First-principles data

We ran r²SCAN+rVV10 on antipolar orthorhombic (Pbca) ZrO2 with Ce on 6.25% of the cation sites, with the dopants filling adjacent cation planes in turn, normal to the polar phase's c axis (stress-free, Zr30Ce2O64 cell) and found that its mean Bader net atomic charge on cerium is 2.41 e, its mean Bader net atomic charge on zirconium is 2.69 e and its mean Bader net atomic charge on oxygen is -1.34 e.

We ran r²SCAN+rVV10 on polar orthorhombic (Pca21) Hf$_{0.5}$Zr$_{0.5}$O$_{2}$ with Ce on 6.25% of the cation sites (clamped to the polar phase's (111) plane at -3% biaxial strain, in its own lowest orientation, one quasi-random Hf15Zr15Ce2O64 cell) and found that its mean Bader net atomic charge on cerium is 2.41 e, its mean Bader net atomic charge on hafnium is 2.72 e, its mean Bader net atomic charge on zirconium is 2.69 e and its mean Bader net atomic charge on oxygen is -1.34 e.